DFT results

Q: What does MACE-MPA-0 (machine-learned potential) give for CaSnHfTiO6 in F-43m?
A: The E<sub>form</sub> is -2.9 eV/atom.

Q: What does GGA-PBE give for Pb<sub>2</sub>SnTi<sub>3</sub>O<sub>9</sub> in P-3m1?
A: The m<sub>h</sub>* (harmonic average over directions) is 0.423 mₑ.

Task: estimate the PET-OMat-S (machine-learned potential) result for TaNbCN in P3m1.
Answer: softest optical mode frequency at q = 0 (negative if unstable) 95.21 cm⁻¹

Task: estimate the DFT-LDA result for CdSiN<sub>2</sub> in R3m ((0001) biaxial strain, ε = -0.5%).
Answer: atomic volume 12 A^3/atom

Q: What does PBE+D3 give for MgHgZn3Se5 in R3m (remark: doubtful: the cell isn't fully relaxed)?
A: The computed band-gap energy is 0.4 eV.

Q: What does MACE-MPA-0+D3(BJ) (machine-learned potential) give for MgSiO<sub>3</sub> in R32 (uniaxial strain ∥ [1-100]: -1.2%)?
A: The total energy per atom referenced to zero strain is 1.208 meV/atom and the tension-positive uniaxial stress is -3.725 GPa.

Q: What does SevenNet-0 (machine-learned potential) give for InAlO<sub>3</sub> in R3c?
A: The atomic volume is 11 A^3/atom.

Task: estimate the r²SCAN result for Zr<sub>2</sub>RhAuSn<sub>2</sub> in R3m.
Answer: computed lowest direct bandgap 1.333 eV